β polymorph of Ga₂O₃ (C2/m) with 9.5×10²⁰ tantalum atoms per cm³ in place of 2.5% of its gallium atoms, periodic array of neutral dopants, site beside 6 O, at the undoped r2SCAN lattice, no spin-orbit coupling by LAK on r²SCAN geometries (remark: not checked against measurements) => share of the conduction band edge on Ta 19 %, spin splitting of the conduction band edge (minority minus majority) 0.106 eV